First-principles data

SrSn3S4 (space group Pm); r²SCAN; powder d: 30.0 pm/V; largest d with pump and harmonic polarised alike: 43.3 pm/V; Miller ratio: 0.030 pm/V
K3Cu(CN)4 (space group R3c); r²SCAN; powder d: 1.20 pm/V; largest d with pump and harmonic polarised alike: 1.45 pm/V; Miller ratio: 0.364 pm/V
LiH3Se2O6 (space group Pc); r²SCAN; powder d: 0.73 pm/V; largest d with pump and harmonic polarised alike: 1.62 pm/V; Miller ratio: 0.095 pm/V
ZrHf7O16 (space group P1); r²SCAN; powder d: 3.97 pm/V; largest d with pump and harmonic polarised alike: 7.15 pm/V; Miller ratio: 0.076 pm/V